Computed values

Compound	System	Method	Remark	Reaction energy with each species adsorbed separately [eV]
reaction CO2* → CO* + O* on Ir(111) precovered with 3.9 CO per nm²	1.03 nm² surface supercell	r2SCAN+rVV10//rev-vdW-DF2	not checked against measurements	-0.74